1. Ti2Cu3Ga [Cmmm]: BEEF-vdW total magnetic moment per atom 0.36 μB per atom
2. Ir$_3$Co intermetallic [Imm2, No. 44], parallel spin configuration: DFT-LDA total magnetic moment per atom 0.46 μB per atom
3. γ′-Co$_3$Al: DFT (PBEsol) total magnetic moment per atom 0.95 μB per atom
4. CrPd$_6$Zn intermetallic [P4/mmm, No. 123], parallel spin configuration: DFT (r2SCAN) total magnetic moment per atom 0.29 μB per atom